According to rVV10, Ge3S5Te (P31m, no. 157) has a frequency of the lowest Γ-point optical mode (negative values denote imaginary frequencies) of 71.17 cm-1.
According to MACE-MPA-0 (machine-learned potential), Au2SbSn (R-3m, no. 166) has a volume per atom of 24 Å3/atom.
At the PET-OMat-S (machine-learned potential) level, Mn4Al3GaGe4 (I4mm) shows a frequency of the lowest Γ-point optical mode (negative values denote imaginary frequencies) of 96.48 cm-1.
According to DFT (r2SCAN), CsK2P2RbZn (R3m, no. 160) has an electron effective mass m* of 0.30 m₀.
At the PET-OMat-S (machine-learned potential) level, Fe3Ni3Zn2C2 (Fmmm) shows a bulk modulus B_0 of 196 GPa.
At the DFT (r2SCAN) level, AlBGaInSb4 (Pm, no. 6) shows an enthalpy of formation of 0.0 eV/atom.
At the HSE03+SOC level, AuMgSc2 (P4/mmm, no. 123) shows a density of electronic states g(E) within roughly 0.2 eV on either side of the Fermi level of 0.564 states/eV per atom and a mean carrier speed at the Fermi energy of 5.012 10⁵ m/s.
At the DFT-PBEsol level, SiTiW (I4mm, no. 107) shows an ab-plane ρ × λ of 17.58 10⁻¹⁶ Ω m² and an out-of-plane (c-axis) ρλ product of 13.58 10⁻¹⁶ Ω m².